hexagonal Ta4AuC2As [P-6m2], -0.8% (0001) biaxial strain by TM -> near-Fermi-level density of states (DOS, window half-width ≈ 0.2 eV) 0.420 states/eV per atom, strain energy per atom 1.494 meV per atom, direction-averaged in-plane stress σip (positive for tension) -1.816 GPa
hexagonal ReNi7 [P-6m2] by vdW-DF -> near-Fermi-level density of states (DOS, window half-width ≈ 0.2 eV) 1.451 states/eV per atom